DFT results

Crystal, Space group, Case, Theory, Remark, Result
tetragonal NdRu2P2 (100) surface, I4/mmm, 4.0 Å thick film, PBEsol+DMFT, not the ground state, largest long-lived d-shell local moment in the paramagnetic state 0.141 μ_B; max. instantaneous d moment 1.460 μ_B; quasiparticle mass renormalisation 1.145
L12 Fe3Ga, -, "Sn atom occupying a Ga lattice site (SnGa), site fraction 1/8", PBEsol+DMFT, -, largest long-lived d-shell local moment in the paramagnetic state 1.818 μ_B; max. instantaneous d moment 2.344 μ_B
tetragonal NbNi2 (001) surface, I4/mmm, 7.8 Å thick film, PBEsol+DMFT, -, largest long-lived d-shell local moment in the paramagnetic state 0.139 μ_B; max. instantaneous d moment 1.771 μ_B; quasiparticle mass renormalisation 1.318
orthorhombic MnPt2Ni5, Pmmm, -, PBEsol+DMFT, -, largest long-lived d-shell local moment in the paramagnetic state 3.532 μ_B; max. instantaneous d moment 3.704 μ_B
cubic Nb3Au, Pm-3n, -, PBEsol+DMFT, -, largest long-lived d-shell local moment in the paramagnetic state 0.221 μ_B; max. instantaneous d moment 1.759 μ_B
TiCl3, C2/c, -, PBEsol+DMFT, -, largest long-lived d-shell local moment in the paramagnetic state 0.948 μ_B; max. instantaneous d moment 1.422 μ_B
tetragonal TmCo2B2C (100) surface, I4/mmm, 3.5 Å thick film, PBEsol+DMFT, -, largest long-lived d-shell local moment in the paramagnetic state 0.328 μ_B; max. instantaneous d moment 1.451 μ_B; quasiparticle mass renormalisation 1.539
cubic HfCrRuAl, F-43m, -, PBEsol+DMFT, -, largest long-lived d-shell local moment in the paramagnetic state 3.074 μ_B; max. instantaneous d moment 3.371 μ_B
tetragonal Mn2CrGeN, I4/mcm, -, PBEsol+DMFT, -, largest long-lived d-shell local moment in the paramagnetic state 1.175 μ_B; max. instantaneous d moment 2.268 μ_B; quasiparticle mass renormalisation 2.675
tetragonal Mn5NiS8, I-4m2, "Zn atom occupying a Mn lattice site (ZnMn) (4-fold site), site fraction 1/10", PBEsol+DMFT, -, largest long-lived d-shell local moment in the paramagnetic state 3.650 μ_B; max. instantaneous d moment 3.817 μ_B
rhombohedral Rh3Co4, R3m, "Ru atom occupying a Co lattice site (RuCo) (site 3 of 4), doped with 25% ruthenium", PBEsol+DMFT, -, largest long-lived d-shell local moment in the paramagnetic state 0.913 μ_B; max. instantaneous d moment 1.690 μ_B
MoCrPt14, P4/mmm, -, PBEsol+DMFT, -, largest long-lived d-shell local moment in the paramagnetic state 3.621 μ_B; max. instantaneous d moment 3.827 μ_B
Co3Sn4, R-3m, "neutral Co vacancy (next to 1 Co and 7 Sn), 28-atom cell", PBEsol+DMFT, -, largest long-lived d-shell local moment in the paramagnetic state 0.515 μ_B; max. instantaneous d moment 1.474 μ_B
orthorhombic RuPdO4, Cmmm, -, PBEsol+DMFT, -, largest long-lived d-shell local moment in the paramagnetic state 1.588 μ_B; max. instantaneous d moment 2.125 μ_B
orthorhombic Fe3Co2NiGe3, Amm2, -, PBEsol+DMFT, -, largest long-lived d-shell local moment in the paramagnetic state 2.039 μ_B; max. instantaneous d moment 2.409 μ_B
orthorhombic magnesium manganite, Fddd, -, PBEsol+DMFT, -, largest long-lived d-shell local moment in the paramagnetic state 3.895 μ_B; max. instantaneous d moment 3.971 μ_B
TiMnAl2, P4/mmm, "neutral Ti vacancy, 32-atom cell", PBEsol+DMFT, -, largest long-lived d-shell local moment in the paramagnetic state 2.788 μ_B; max. instantaneous d moment 3.115 μ_B
monoclinic HfTa2TiO8, Cm, "neutral O-site vacancy (VO) (site 7 of 8), 36-atom supercell", PBEsol+DMFT, -, largest long-lived d-shell local moment in the paramagnetic state 0.438 μ_B; max. instantaneous d moment 1.324 μ_B
cubic Cr3PdN, Pm-3m, "O atom occupying a N lattice site (ON), doped with 25% oxygen", PBEsol+DMFT, not the ground state, largest long-lived d-shell local moment in the paramagnetic state 1.298 μ_B; max. instantaneous d moment 2.432 μ_B
cubic manganese metal, I-43m, -, PBEsol+DMFT, -, largest long-lived d-shell local moment in the paramagnetic state 1.989 μ_B; max. instantaneous d moment 2.757 μ_B
full-Heusler Co2FeSi, -, "Al atom occupying a Co lattice site (AlCo), site fraction 1/16", PBEsol+DMFT, -, largest long-lived d-shell local moment in the paramagnetic state 2.432 μ_B; max. instantaneous d moment 2.658 μ_B
monoclinic FeAuSb4 (010) surface, P21/c, 9.6 Å thick film, PBEsol+DMFT, -, largest long-lived d-shell local moment in the paramagnetic state 0.479 μ_B; max. instantaneous d moment 1.799 μ_B; quasiparticle mass renormalisation 1.357
PdAg2F5, P-1, "neutral Pd vacancy, 32-atom cell", PBEsol+DMFT, -, largest long-lived d-shell local moment in the paramagnetic state 1.650 μ_B; max. instantaneous d moment 1.753 μ_B
hexagonal ScTiPt, P-62m, -, PBEsol+DMFT, -, largest long-lived d-shell local moment in the paramagnetic state 0.186 μ_B; max. instantaneous d moment 1.651 μ_B; quasiparticle mass renormalisation 1.142
γ-gallium(II) selenide, R3m, "Mo atom occupying a Ga lattice site (MoGa) (site 2 of 2), site fraction 1/14", PBEsol+DMFT, -, largest long-lived d-shell local moment in the paramagnetic state 2.665 μ_B; max. instantaneous d moment 2.979 μ_B
trigonal MnFeSi, P3m1, -, PBEsol+DMFT, not the ground state, largest long-lived d-shell local moment in the paramagnetic state 2.394 μ_B; max. instantaneous d moment 2.809 μ_B
cubic FeRhPdZn, F-43m, "neutral Zn-site vacancy (VZn), 32-atom supercell", PBEsol+DMFT, -, largest long-lived d-shell local moment in the paramagnetic state 2.925 μ_B; max. instantaneous d moment 3.046 μ_B
hexagonal Co6BGe2, P-62m, -, PBEsol+DMFT, -, largest long-lived d-shell local moment in the paramagnetic state 0.519 μ_B; max. instantaneous d moment 1.487 μ_B
monoclinic nickel(II) tungstate (110) surface, P2/c, 7.1 Å thick film, PBEsol+DMFT, not the ground state, largest long-lived d-shell local moment in the paramagnetic state 1.863 μ_B; max. instantaneous d moment 1.906 μ_B
trigonal Co5Ni2Ge4, P3m1, -, PBEsol+DMFT, -, largest long-lived d-shell local moment in the paramagnetic state 0.836 μ_B; max. instantaneous d moment 1.597 μ_B
orthorhombic dicobalt carbide (110) surface, Pnnm, 9.1 Å thick film, PBEsol+DMFT, -, largest long-lived d-shell local moment in the paramagnetic state 0.898 μ_B; max. instantaneous d moment 1.555 μ_B; quasiparticle mass renormalisation 2.103
Co5Si, P4/mmm, "(110) surface, 7.3 Å film", PBEsol+DMFT, -, largest long-lived d-shell local moment in the paramagnetic state 1.449 μ_B; max. instantaneous d moment 1.816 μ_B; quasiparticle mass renormalisation 3.299